Calculated properties

According to ωB97M-V/SMD//B3LYP-D4 with 12 explicit outer waters and a learned potential's vibrations, the aqueous reaction taking the octahedral singlet complex [CdF2(H2O)4] to the trigonal bipyramidal singlet complex [CdF2(H2O)3] (H₂O(l) used to balance the equation) (remark: not checked against measurements; unsure by about 10 kJ/mol) has a change in standard Gibbs free energy at 25 °C of 22.0 kJ/mol.